According to r2SCAN, the 12 O atoms (those within 4 Å of the defect) at an O vacancy (charge +2; the missing O was bonded to 2 In and 2 Zn; nearest metals In at 2.4 Å, Zn at 2.4 Å, Zn at 2.5 Å, In at 2.7 Å and Ga at 3.4 Å) in InGaZnO₄ (amorphous, low density, 5.24 g/cm³) (remark: not checked against measurements; a learned potential made the glass; without the cell's charged background, about 0.2 eV higher per unit of positive charge) has a mean initial-state O 1s binding-energy shift (relative to the same atoms without the defect) of 0.28 eV.